r2SCAN+U+rVV10 run on Cu2Si2O5 [P21/c] finished: ΔHf = -2.16 eV atom⁻¹
r2SCAN+U run on Fe5MgO9 [P-1] finished: ΔHf = -1.78 eV atom⁻¹
r2SCAN+rVV10 run on LiMg4Zn2AlO8 [I4/mmm] finished: ΔHf = -2.65 eV atom⁻¹
r2SCAN run on Al3NaSi2F18 [P-3m1] finished: ΔHf = -3.56 eV atom⁻¹
r2SCAN+rVV10 run on Zr4In2C3Bi2 [P-3m1] finished: ΔHf = -0.68 eV atom⁻¹
r2SCAN0 run on Al2Si2O7 [P21/c] finished: ΔHf = -3.18 eV atom⁻¹; vs expt.: Al2Si2O7 (metakaolinite): formation enthalpy = -3341 kJ/mol (298 K)
r2SCAN run on Zn4Er3Si4 [P-3m1] finished: ΔHf = -0.54 eV atom⁻¹
r2SCAN run on Ti6Sr2N9 [P-31m] finished: ΔHf = -1.63 eV atom⁻¹
r2SCAN run on NiCoWTaB2 [Pmn21] finished: ΔHf = -0.52 eV atom⁻¹
r2SCAN+U+rVV10 run on TiGeO3 [R-3] finished: ΔHf = -2.45 eV atom⁻¹
r2SCAN run on Zn3Ni2Ca [P6/mmm] finished: ΔHf = -0.29 eV atom⁻¹
r2SCAN run on Ru2Cr3Ge2 [P4/mmm] finished: ΔHf = -0.03 eV atom⁻¹